{"formula": "Hf₃MoN₄", "sg": "Pmm2", "xc": "PET-OMAD-S (machine-learned potential)", "remark": "without LO-TO splitting", "highest optical phonon frequency at Γ [cm⁻¹]": 625}
{"formula": "Ti₄PdAu", "sg": "Cmmm", "xc": "r²SCAN", "a-axis length [Å]": 4.171, "lattice parameter b [Å]": 11.36, "unit cell dimension c [Å]": 4.172, "volumetric mass density [g cm⁻³]": 8.310, "mean nearest-neighbour distance [Å]": 2.811}
{"formula": "SrCa₂As₂", "sg": "P3̄m1", "xc": "PBEsol", "Debye characteristic temperature from elastic data [K]": 264.2}
{"formula": "SrMgGa₂", "sg": "Fm3̄m", "xc": "MACE-MPA-0 (machine-learned potential)", "remark": "without LO-TO splitting", "highest optical phonon frequency at Γ [cm⁻¹]": 159}
{"formula": "NbGa", "sg": "Cmcm", "xc": "r²SCAN+rVV10", "theoretical band gap E_g [eV]": 0.0}
{"formula": "AuPt₃", "sg": "I4/mmm", "xc": "PBEsol", "bulk resistivity at room temperature [μΩ-cm]": 12}
{"formula": "LiSO₃F (lithium fluorosulfate)", "sg": "C2/m", "case": "+0.75% biaxial strain in the (001) plane", "xc": "DD-RSH-CAM", "theoretical band gap E_g [eV]": 12.1}
{"formula": "Mg₇Sb", "sg": "P6̄m2", "xc": "MACE-MPA-0 (machine-learned potential)", "mean atomic volume [Å^3/atom]": 23}
{"formula": "BaZnBO₃F", "sg": "P6̄", "case": "+3% biaxial strain in the (11-20) plane", "xc": "r²SCAN+D3(BJ)-ATM", "strain energy E_s [meV per atom]": 10.15, "mean in-plane normal stress in the tension-positive convention [GPa]": 3.841}
{"formula": "W₂Ru₃Ir₃", "sg": "Amm2", "xc": "LDA", "DOS within ~0.2 eV of E_F [states/eV per atom]": 0.544}
{"formula": "ordered ZrTiSi₀.₂₅Ge₀.₇₅", "sg": "I4mm", "xc": "LDA", "remark": "doubtful: it includes the strain energy of another functional's geometry", "mixing energy relative to ZrTiSi and ZrTiGe in the P4/nmm structure [meV per atom]": -0.077}
{"formula": "K₂Pt₃Se₄", "sg": "Fmmm", "case": "on the lattice of Rb2Pt3Se4", "xc": "HSE06", "mean nearest-neighbour distance [Å]": 2.757, "mean K-site bond distance (CN = 15) [Å]": 3.819}
{"formula": "In₆GaAs₃Sb₄", "sg": "Cm", "case": "at 1 GPa", "xc": "CHGNet 0.3.0 (machine-learned potential)", "remark": "without LO-TO splitting", "highest optical phonon frequency at Γ [cm⁻¹]": 162}
{"formula": "ordered Ga₀.₂₅Al₀.₇₅P₀.₅Sb₀.₅", "sg": "R3m", "case": "+1.2% shear strain between [11-20] and [1-100]", "xc": "PBEsol", "lowest ω_opt(Γ) (< 0 if imaginary) [cm⁻¹]": 40.51}
{"formula": "AlGe₂Sb", "sg": "I4̄2d", "case": "+1.6% biaxial strain in the (001) plane", "xc": "r²SCAN", "mean atomic volume [Å^3/atom]": 27}
{"formula": "Y₂Ga", "sg": "I4/mcm", "xc": "HSE06", "theoretical band gap E_g [eV]": 0.0}
{"formula": "GaAl₂B₂P₅", "sg": "R3m", "xc": "PET-OMat-S (machine-learned potential)", "C44 [GPa]": 51.11, "isotropic Poisson ratio (VRH)": 0.252, "Vickers hardness predicted by an empirical model [GPa]": 8.913, "longitudinal sound speed in the polycrystalline material [km/s]": 7.800, "transverse elastic wave velocity in the polycrystal [km/s]": 4.493, "Debye characteristic temperature from elastic data [K]": 577.1}
{"formula": "CaIrAs", "sg": "P6̄m2", "xc": "SevenNet-l3i5 (machine-learned potential)", "G_H [GPa]": 18.66, "isotropic Young's modulus in the Voigt–Reuss–Hill (VRH) scheme [GPa]": 51.58, "C11 [GPa]": 178.5, "C12 [GPa]": 153.0, "C13 [GPa]": 51.21, "C33 [GPa]": 44.65}
{"formula": "Zr2Al", "sg": "I4/mcm", "case": "+1.5% uniaxial strain along [100]", "xc": "WC", "DOS within ~0.2 eV of E_F [states/eV per atom]": 1.193}
{"formula": "TaMo2N3", "sg": "R32", "xc": "HSE12s", "theoretical band gap E_g [eV]": 0.0}
{"formula": "ordered Ga₀.₅Al₀.₅P", "sg": "Cm", "xc": "LDA", "mean atomic volume [Å^3/atom]": 20}
{"formula": "Li2GaAlO4", "sg": "I-4", "xc": "WC", "mean atomic volume [Å^3/atom]": 11}
{"formula": "NbMo₃", "sg": "Fm3̄m", "xc": "PBEsol", "formation energy from the elements [eV/atom]": -0.1}
{"formula": "BaPb₂O₃", "sg": "Immm", "xc": "MACE-MPA-0 (machine-learned potential)", "lowest ω_opt(Γ) (< 0 if imaginary) [cm⁻¹]": -214.4}
{"formula": "BiLuO3", "sg": "R3c", "xc": "PBEsol", "lowest ω_opt(Γ) (< 0 if imaginary) [cm⁻¹]": 68.65, "average lattice thermal conductivity at 300 K [W/mK]": 3.429, "phonon thermal conductivity perpendicular to the c-axis at 300 K [W/mK]": 3.414, "lattice thermal conductivity (κ_xx + κ_yy + κ_zz)/3 at 300 K with one isotope per element [W/mK]": 3.429}
{"formula": "Pd₂AuCu₂", "sg": "C2/m", "xc": "LDA", "remark": "doubtful: it includes the strain energy of another functional's geometry", "formation energy from the elements [eV/atom]": -0.1}
{"formula": "YIr₂Ga₂", "sg": "I4/mmm", "xc": "AM05+U", "mean atomic volume [Å^3/atom]": 17}
{"formula": "Ba2CuO2I", "sg": "R-3m", "xc": "PBEsol", "remark": "without LO-TO splitting", "highest optical phonon frequency at Γ [cm⁻¹]": 643}
{"formula": "Ca₂AuMg", "sg": "P4/mmm", "xc": "PBEsol", "lowest ω_opt(Γ) (< 0 if imaginary) [cm⁻¹]": 30.79}
{"formula": "FeCu4S4", "sg": "I-42m", "case": "+1% uniaxial strain along [001]", "xc": "HISS", "DOS within ~0.2 eV of E_F [states/eV per atom]": 0.258, "spin polarization near E_F [%]": 90.36, "maximum site-projected spin moment [μ_B]": 3.696, "strain energy E_s [meV per atom]": 0.333, "uniaxial stress (+ tensile, − compressive) [GPa]": 0.588}
{"formula": "Ga₂S₂Te", "sg": "I4₁md", "case": "+1.5% uniaxial strain along [100]", "xc": "WC", "mean atomic volume [Å^3/atom]": 26}
{"formula": "MnPd₅", "sg": "P6̄2m", "case": "+6.75% shear strain between [1-100] and [11-20]", "xc": "HSE06", "remark": "not the ground state", "magnetization M [μ_B/atom]": 1.0}